- Pt5Al (P-62m), neutral Pt vacancy (next to 2 Al and 10 Pt), 36-atom cell, Al-rich: MACE-MPA-0 (machine-learned potential) defect formation energy 0.59 eV